Computed values

DFT-LDA predicts that tetragonal YRh<sub>2</sub>Zn<sub>2</sub>(101) surface (space group P4/mbm) (11.2 Å film) (remark: doubtful: it includes the strain energy of another functional's geometry) has a specific surface energy of 1.74 J/m².

HSE predicts that orthorhombic BaSbO<sub>2</sub>Cl(100) surface (space group Cmcm) (8.7 Å film) has a specific surface energy of 0.66 J/m².

GGA-PBEsol gives monoclinic Cd<sub>3</sub>ZnS<sub>3</sub>Se(010) surface (space group Cm) (6.1 Å film) a specific surface energy of 0.38 J/m².

HSE predicts that trigonal LaZrSbO<sub>6</sub>(11-20) surface (space group P312) (5.4 Å film) has a specific surface energy of 1.10 J/m².

PET-OMat-S (machine-learned potential) gives monoclinic In<sub>2</sub>Ga<sub>2</sub>N<sub>3</sub>As(010) surface (space group Cm) (6.8 Å film) a specific surface energy of 0.51 J/m².

r2SCAN+D3(BJ)-ATM gives tetragonal MgZnO<sub>2</sub>(100) surface (space group P-4m2) (8.1 Å film) a specific surface energy of 1.47 J/m².

HSE predicts that trigonal MgZn<sub>2</sub>F<sub>6</sub>(10-10) surface (space group P-31m) (8.8 Å film) has a specific surface energy of 0.69 J/m².

r²SCAN predicts that tetragonal CsTl<sub>2</sub>NbTe<sub>4</sub>(001) surface (space group I-42m) (18.0 Å film) has a specific surface energy of 0.11 J/m².